Simulation summary

compound, space group, case, experiment, functional, remark, result
N2O, Pnma, at 1 GPa, -, r2SCAN+D3(BJ), without LO-TO splitting, top optical phonon 2343 cm⁻¹
V2Ru2CoPt3, Fmmm, -, -, SevenNet-l3i5 (machine-learned potential), doubtful: the cell and its end members may not have kept one structure, energy of mixing from VRuPt2 and VRuCo2 in the P4/mmm structure 5.980 meV/atom
SnPb₂SrTe₄, P2/m, -, -, HSE06, -, computed smallest direct gap 0.991 eV
AgBa₄, Pm-3m, -, -, SevenNet-0 (machine-learned potential), -, volume 56 Å³ per atom
BaSeBr, Immm, -3% uniaxial strain along [010], -, B3PW91, -, computed band gap 2.9 eV
VSiSb, P4/nmm, -, -, r2SCAN, -, "resistivity times mean free path, ρλ (along c) 71.08 10⁻¹⁶ Ω m²"
MnBaKCsBr₆, P3m1, -, -, PBEsol, doubtful, hole mass (harmonic mean over directions) 2.256 m_e
Ru₃Nb, P6₃/mmc, in the unit cell of WRu₃, "unstrained Ru3Nb (phase not stated): band gap 0 eV (a metal, no gap)", PBEsol, -, computed band gap 0.0 eV
Cd₄Mo, Im-3m, in the unit cell of MoIn₄, -, HSE06, -, density of states within about 0.2 eV of the Fermi level 0.349 states/eV per atom; spin polarisation near the Fermi level -72.10 %; largest spin moment on one atom 2.864 μB
Cu₂K₂SSe, Amm2, -, -, PBEsol, -, elastic Debye temperature 186.6 K
Hg₂Mn₂SeTe₃, P3m1, -, -, r2SCAN, not the ground state, density of states within about 0.2 eV of the Fermi level 0.040 states/eV per atom; spin polarisation near the Fermi level 59.76 %; largest spin moment on one atom 4.598 μB
Pb4CdSnSe6, P-3m1, -, -, PET-MAD-S 1.6 (machine-learned potential), -, shear modulus (Hill average) 20.91 GPa; Young's modulus (Hill average) 55.10 GPa; elastic constant C11 74.21 GPa; elastic constant C12 37.53 GPa; elastic constant C13 39.47 GPa; elastic constant C33 72.40 GPa